{"compound": "Co4Zr3Hf3Si6", "space_group": "Amm2, no. 38", "system": "Ni(Co) defect (site 2 of 2), 1/12 substitution", "method": "r2SCAN-L", "remark": "doubtful: it includes the strain energy of another functional's geometry", "substitution energy [eV]": -0.19}
{"compound": "PbSi3", "space_group": "P-4m2, no. 115", "system": "Al(Pb) defect, 1/8 substitution", "method": "optB88-vdW", "substitution energy [eV]": -0.96}